According to PBEsol, a free-standing 2D crystal of ordered Sn$_{0.5}$Ge$_{0.5}$Sb$_2$Te$_4$ has a hole mass (harmonic mean over directions) of 0.354 m_e.
According to MS2, a free-standing 2D crystal of gallium(II) sulfide (GaS) has a hole mass (harmonic mean over directions) of 3.032 m_e.